Computed values

Ba5InAl5 in P-6m2 was studied in r²SCAN, where its density of states N(E) averaged over approximately EF ± 0.4 eV equals 0.617 states/eV per atom.
Within r2SCAN+rVV10, tetragonal Ba3Fe2O5Te in P4/mmm, tetragonal (remark: not the ground state) is found to have a density of states N(E) averaged over approximately EF ± 0.4 eV of 0.315 states/eV per atom, a spin polarization near the Fermi level of -55.26 % and a maximum atom-resolved spin moment of 3.849 Bohr magnetons.
monoclinic ordered PbZn0.5Hg0.5Te2 in P2/m, monoclinic was studied in HSE06, where its density of states N(E) averaged over approximately EF ± 0.4 eV equals 0.170 states/eV per atom.
Within HSE06, hexagonal Zr4AsN2S in P-6m2, hexagonal is found to have a density of states N(E) averaged over approximately EF ± 0.4 eV of 0.310 states/eV per atom.
monoclinic zirconium tantalum molybdenum carbide Zr2Ta2MoC5 in C2/m, monoclinic was studied in HSE06, where its density of states N(E) averaged over approximately EF ± 0.4 eV equals 0.221 states/eV per atom.
trigonal Ca-Mg-Au compound Ca3Mg2Au3 in P-31m, trigonal was studied in LDA, where its density of states N(E) averaged over approximately EF ± 0.4 eV equals 0.553 states/eV per atom.
A neutral Sn interstitial in Ti6GaSn2 in P31m (27-atom cell) was studied in r²SCAN, where its density of states N(E) averaged over approximately EF ± 0.4 eV equals 0.862 states/eV per atom.
Within r²SCAN, O_{C} in hexagonal molybdenum gallium carbide Mo2Ga2C in P6_3/mmc, hexagonal (12.5% O doping) is found to have a density of states N(E) averaged over approximately EF ± 0.4 eV of 0.396 states/eV per atom.
orthorhombic V-Pt compound VPt3 in Pmmn, orthorhombic was studied in WC, where its density of states N(E) averaged over approximately EF ± 0.4 eV equals 0.897 states/eV per atom.
orthorhombic niobium molybdenum selenide NbMoSe4 in Pmma, orthorhombic was studied in HSE06+D3(BJ), where its density of states N(E) averaged over approximately EF ± 0.4 eV equals 0.352 states/eV per atom.
A neutral O vacancy in Sr2MoAlO6 in Fm-3m (40-atom cell) was studied in TM, where its density of states N(E) averaged over approximately EF ± 0.4 eV equals 0.282 states/eV per atom, its spin polarization near the Fermi level equals 79.87 %, its net spin magnetisation per cell equals 6 Bohr magnetons and its maximum atom-resolved spin moment equals 1.654 Bohr magnetons.
Sn_{Al} (next to 10 Al and 3 Co) in hexagonal Co-Al compound Co2Al5 in P6_3/mmc, hexagonal (1-in-20 replacement) was studied in r²SCAN, where its density of states N(E) averaged over approximately EF ± 0.4 eV equals 0.264 states/eV per atom.
tetragonal ordered Hf0.25Zr0.25Ti0.5PdCuAl in I-42m, tetragonal was studied in HSE06, where its density of states N(E) averaged over approximately EF ± 0.4 eV equals 0.316 states/eV per atom.
Within HSE03, In_{Sr} in orthorhombic strontium copper oxide SrCuO2 in Cmcm, orthorhombic (1-in-8 replacement) is found to have a density of states N(E) averaged over approximately EF ± 0.4 eV of 0.162 states/eV per atom.
monoclinic Fe-Pt-Ni compound FePtNi3 in Cm, monoclinic was studied in r²SCAN, where its density of states N(E) averaged over approximately EF ± 0.4 eV equals 0.943 states/eV per atom, its spin polarization near the Fermi level equals -67.76 % and its maximum atom-resolved spin moment equals 2.986 Bohr magnetons.
Au_{Cu} (next to 8 Cu and 4 Rh) in triclinic Rh-Cu compound Rh2Cu5 in P-1, triclinic (1-in-20 replacement) was studied in HSE06, where its density of states N(E) averaged over approximately EF ± 0.4 eV equals 0.512 states/eV per atom.